According to MS0, a (001) film of Rh₄Sr₃Zn₂ (about 8 Å thick (on the ordered crystal's own axes)) has a DOS near EF (about ±0.2 eV) of 0.956 states/eV per atom.

According to DFT-LDA, HfPd₄Pt₃ (space group Immm) has a DOS near EF (about ±0.2 eV) of 0.884 states/eV per atom.

At the DFT (r2SCAN) level, a (110) film of Fe2PtAu (about 8 Å thick, with Ag for the outermost Au) shows a DOS near EF (about ±0.2 eV) of 0.593 states/eV per atom, a spin polarisation near the Fermi level of -59.85 % and a largest atomic spin magnetic moment of 3.243 Bohr magnetons.

According to hybrid DFT (HSE06), the (010) surface of CoAsS (space group Pmn21) (4.5 Å film) has a DOS near EF (about ±0.2 eV) of 0.346 states/eV per atom.